Calculated properties

| Crystal | Space group | System | Theory | Remark | Static dielectric constant | expt. |
|---|---|---|---|---|---|---|
| wurtzite GaP | P63mc | at 2 GPa | DFT-PBEsol | - | 12.1 | GaP (F-43m) at ambient pressure: static permittivity = 11.02 (low temperature, from fit to distant pair lines, donor-acceptor pair spectra) |
| Lu2ScF9 | #148 | - | DFT (r2SCAN) | - | 13.3 | - |
| Cs2AgRhCl6 | #164 | biaxial ε∥ = -2%, (10-10) plane | DFT-PBEsol | - | 7.1 | - |
| CaPbS2 | #12 | - | DFT-PBEsol | - | 27.9 | - |
| CsLi2BiBr6 | R-3 | -0.5% biaxial strain in the (10-10) plane | DFT-PBEsol | - | 8.8 | - |
| ordered Ba0.5Ca0.5Te | #160 | - | DFT (r2SCAN) | - | 11.4 | - |
| Ba4BiCl5 | Immm | - | DFT-PBEsol | doubtful | 10.1 | - |
| RbLi2InBrCl5 | #1 | - | DFT (r2SCAN) | - | 6.9 | - |